## ScTiSb [P4/nmm]
DFT (r2SCAN) results
maximum atomic magnetic moment μ_max: 0.67 μB
volume magnetization μ0M: 0.00 T
magnitude of the spin polarisation of the Fermi-level density of states: 0.00 %
min(E_non-FM) − EFM: -17 meV per magnetic atom